First-principles data

## BeCu2ZrS4 (P1)
PET-MAD-S 1.6 (machine-learned potential) results
polycrystalline transverse sound velocity: 2.925 km s⁻¹
Debye temperature from elastic constants: 374.5 K

## YNbSe4 (C2/c), +0.75% biaxial strain in the (100) plane
HSE06 results
calculated lowest direct bandgap: 0.783 eV

## LaInHgTe3 (Cmcm)
PBEsol results
V/N: 32.2 A^3/atom

## HfNbC2 (P4/mmm)
MACE-MPA-0 (machine-learned potential) results
V/N: 12.0 A^3/atom

## CoIrF6 (P3)
PBEsol results
ΔHf: -1.55 eV/atom

## HfCrAl6 (P4/mmm)
TASK results
total magnetic moment per atom: 0.31 Bohr magnetons per atom

## NaHgTe (C2/m)
WC results
V/N: 31.4 A^3/atom

## Hg2SO4 (dimercury sulfate) (P2/c), -1.6% uniaxial strain along [010]
LDA results
calculated VBM–CBM gap: 1.77 eV

## AgGe2P3 (Imm2)
PET-OMAD-S (machine-learned potential) results
bulk elastic modulus: 79 GPa

## ordered Ta0.5Nb0.5As0.5P0.5 (Cm), +3% shear strain between [100] and [010]
PBEsol results
strain energy Es: 4.760 meV atom⁻¹
shear stress: 3.254 GPa

## Na4CuI5 (R-3m)
r2SCAN results
calculated lowest direct bandgap: 2.377 eV

## ordered InAs0.8Sb0.2 (R-3m)
r2SCAN results
ΔHf: -0.13 eV/atom

## LaIr2Zn2 (I4/mmm)
r2SCAN results
theoretical density: 11.45 g/cm³
mean distance to the closest neighbouring atom: 2.650 Å
a: 4.184 Å
cell parameter along the c axis: 10.83 Å
mean distance d_avg of the 5 nearest atoms from the Ir site: 2.541 Å

## HfSi3C4 (Amm2), Amm2 order
AK13 results
median optical transition energy: 6.292 eV

## BaSr2PdO5 (Immm)
vdW-DF results
density of states N(E) averaged over approximately EF ± 0.2 eV: 0.355 states/eV per atom

## NbMo2Pt2Ga6 (Cm), on the lattice of NbMo2Pt2Al6
PBEsol results
density of states N(E) averaged over approximately EF ± 0.4 eV: 0.611 states/eV per atom

## LiAgHgSnS3Te (P1)
PBEsol results
V/N: 25.0 A^3/atom

## Ru2CoAgAl6 (Amm2)
r2SCAN results
V/N: 13.7 A^3/atom

## Cu3SO4F (P-43m)
MGGAC results
density of states N(E) averaged over approximately EF ± 0.2 eV: 0.541 states/eV per atom

## CsTcBr6 (R-3m)
LDA results
calculated VBM–CBM gap: 0.00 eV

## ordered Sr2.5Ca0.5Cd2 (P4/mmm), +2% biaxial strain in the (001) plane
r2SCAN results
density of states N(E) averaged over approximately EF ± 0.2 eV: 0.816 states/eV per atom
strain energy Es: 3.383 meV atom⁻¹
average in-plane normal stress (+ tensile, − compressive): 0.834 GPa

## Ta4VPd (Amm2)
PBEsol results
V/N: 16.3 A^3/atom

## Fe7Al2 (P-3m1), at 10 GPa
WC results
density of states N(E) averaged over approximately EF ± 0.2 eV: 1.009 states/eV per atom
degree of spin polarisation around EF: 2.23 %
largest local magnetic moment (spin contribution): 2.174 μB
E_MCA (positive: easy axis, negative: easy plane): 0.032 meV atom⁻¹
uniaxial magnetocrystalline anisotropy constant Ku (positive for easy axis): 0.480 MJ/m³
orbital magnetic moment of the most magnetic element: 0.051 μB

## La3Fe2Ge4 (C2/m)
BEEF-vdW results
remark: doubtful: it includes the strain energy of another functional's geometry
ΔHf: -0.54 eV/atom

## Ag4AlGa3Se8 (C2)
OFR2 results
remark: doubtful: it includes the strain energy of another functional's geometry
ΔHf: -0.51 eV/atom

## UCo4Sn (F-43m), +1.5% uniaxial strain along [111], other dimensions held
HSE06 results
calculated VBM–CBM gap: 0.00 eV

## Pb2MgSn2Te5 (R-3m)
PET-OMat-S (machine-learned potential) results
Voigt–Reuss–Hill shear modulus: 18.30 GPa
isotropic Young's modulus in the Voigt–Reuss–Hill (VRH) scheme: 47.42 GPa
C11: 59.34 GPa
C12: 24.63 GPa
C13: 30.93 GPa
C33: 55.88 GPa

## MoMnGaC (P-3m1)
PET-OMat-S (machine-learned potential) results
C44: 108.2 GPa
Voigt-Reuss-Hill Poisson ratio ν_VRH: 0.293
polycrystalline longitudinal elastic wave velocity vl: 6.149 km s⁻¹
polycrystalline transverse sound velocity: 3.325 km s⁻¹
Debye temperature from elastic constants: 478.6 K

## K5AuBi2 (R-3m)
MACE-MPA-0 (machine-learned potential) results
V/N: 39.2 A^3/atom

## HfNb3O8 (R-3m)
MACE-MPA-0 (machine-learned potential) results
Voigt–Reuss–Hill shear modulus: 75.12 GPa
isotropic Young's modulus in the Voigt–Reuss–Hill (VRH) scheme: 206.9 GPa
C11: 383.8 GPa
C12: 207.6 GPa
C13: 252.8 GPa
C33: 326.7 GPa

## Cr2TaMoC4 (Cm)
PET-OMat-S (machine-learned potential) results
bulk elastic modulus: 318 GPa

## La3Ni2S6 (I4/mmm), +1.2% biaxial strain in the (001) plane
optB86b-vdW results
density of states N(E) averaged over approximately EF ± 0.4 eV: 0.638 states/eV per atom